At the r2SCAN meta-GGA level, a chlorine interstitial defect (Cl_i) in PtAl2 (Fm-3m, #225) (most favorable site, Cl coordination: 3 Pt + 4 Al, host Al off-lattice) shows a shortest Cl-Pt distance of 2.44 Å, a shortest Cl-Al distance of 2.50 Å and a distance of Cl from the nearest ideal Al site (a vacated one) of 0.77 Å.
At the r2SCAN meta-GGA level, interstitial chlorine diffusion in Pt (Fm-3m, #225) (Cl in 6-fold Pt coordination at the rate-determining saddle point for three-dimensional diffusion) (remark: run without spin, though r2SCAN would give the crystal moments) shows a shortest Cl-Pt distance of 2.18 Å, a distance of Cl from the nearest ideal Pt site of 1.68 Å and a length of Cl's hop of 1.70 Å.